Formula  Case  Method  Remark  Common logarithm of the fraction of sites occupied by the intact molecule at equilibrium at 250 °C, disregarding reactions
amorphous SiO2 with 4.1 OH per 100 Å² of surface  dichlorobis(cyclopentadienyl)hafnium adsorbed on a full inhibitor layer of acetic acid (bound by AcOH + OH* → C2H3O2* + H2O; 3.4 per nm²), less one molecule per cell,, surface cell area 1.45 nm², p = 10 Pa  transition-state theory on ωB97M-V//r2SCAN+rVV10  not checked against measurements; one patch of a glass that a learned potential made; the slab has a lower form; with estimated vibrations  -4.4